Calculated properties

[r²SCAN+rVV10] amorphous AlOF, ligand transfer F* + Si(CH3)4 → CH3* + SiF(CH3)3, which hands CH3 to a top Al atom (originally bonded to 4 F and 2 O), 1.39 nm² cell (remark: one site of one small amorphous model; the ligand ends on another atom; the starting site has a lower form): product-state length of the new C-Al bond = 2.87 Å
[r²SCAN+rVV10] α-AlF₃(01-12), 5c site, ligand transfer F* + Si(CH3)4 → CH3* + SiF(CH3)3, which hands CH3 to a top Al atom (originally bonded to 5 F), 1.92 nm² slab cell: product-state length of the new C-Al bond = 1.96 Å
[r²SCAN+rVV10] F-terminated α-Al₂O₃(0001) (10.2 F/nm²), ligand transfer F* + Al(CH3)3 → CH3* + AlF(CH3)2, which hands CH3 to a top Al atom (originally bonded to 2 O and 2 F), 1.37 nm² slab cell (remark: the starting site has a lower form): product-state length of the new C-Al bond = 1.91 Å